DFT results

Task: estimate the HISS result for an As-site vacancy near the interface of Al2O3 atop As-terminated GaAs(001) (6.5 Å into the GaAs from interface 1, the upper As-terminated (001) face of GaAs against Al2O3, at a site bonded to 4 Ga) (remark: one site in one model; the same calculation in HSE06 missed its lab check).
Answer: Et − Ev (+3/+1), GaAs 0.06 eV